Within GW (G0W0@HSE06), CsRbLi2Se2 (P4mm) (on the lattice of CsRbLi2S2) is found to have a calculated smallest direct gap of 4.445 eV.
Within HSE, cubic CsO4Cl is found to have a calculated smallest direct gap of 7.357 eV.
Within MN15, InGaSSe (Cm) (-0.75% biaxial strain in the (001) plane) is found to have a calculated smallest direct gap of 3.705 eV.
In the lab, ZnAs2 (P21/c) shows a band gap of 0.92 eV. Within M11, ZnAs2 (I4122) is found to have a calculated smallest direct gap of 6.059 eV.
Ba2GeSe4 (Ama2) (-1.6% biaxial strain in the (001) plane) was studied in GGA-PBEsol, where its calculated smallest direct gap equals 1.756 eV.
RbPbIrH6 (P3m1) was studied in MN15-L, where its calculated smallest direct gap equals 2.643 eV.
Within HSE, tetragonal LaVO4 (at 3 GPa) is found to have a calculated smallest direct gap of 4.705 eV.
HfS2 (C2/m) was studied in GW (G0W0@r2SCAN), where its calculated smallest direct gap equals 2.100 eV.